Compound  Space group  System  Functional  Remark  Semilocal ionisation energy [eV]  Semilocal electron affinity [eV]
PbAs2O6  P-31m  (10-11) surface  r2SCAN+rVV10  -  7.13  4.15
Tl2SiS3  P-1  (010) face  r2SCAN+rVV10  -  5.09  2.90
GaAl2N3  Cm  (101) surface, against: GaN  r2SCAN+rVV10  -  6.16  2.28
chalcopyrite lithium gallium telluride  -  (110) face, atoms: as cut  r2SCAN+rVV10  -  5.33  3.31
RbAg3Te2  C2/m  (001) face, atoms: as cut  r2SCAN+rVV10  -  2.03  1.41
actinium trihydride  Fm-3m  (111) face, atoms: as cut, against: InP  r2SCAN+rVV10  -  3.90  2.86
AgZnGaTe3  I-42d  (110) face, against: TiO2  r2SCAN+rVV10  -  5.21  4.29
Ba(SeCN)2  C2/c  (100) face  r2SCAN  -  6.45  2.54
Cu2ZnSiTeS3  P1  (20-1) surface  r2SCAN+rVV10  -  5.44  3.81
zinc-blende BeS  F-43m  (110) surface, atoms: as cut  r2SCAN  -  5.79  2.19
KLiBi2S4  R-3m  (01-18) surface  r2SCAN+rVV10  -  4.77  2.99
CdGaSbTe  Pmn21  (100) face, against: TiO2  r2SCAN+rVV10  -  4.97  4.09
MgAl2SiN4  Pmn21  (210) face  r2SCAN+rVV10  -  6.16  1.28
BaCrF5  P212121  (110) face  r2SCAN+rVV10  -  6.76  3.22
CaZn2N2  P-3m1  (0001) face  r2SCAN+D3  -  3.93  2.73
cubic BZO  Pm-3m  (100) face, atoms: as cut  r2SCAN+rVV10  from the mean of two faces 2.0 eV apart  4.54  0.81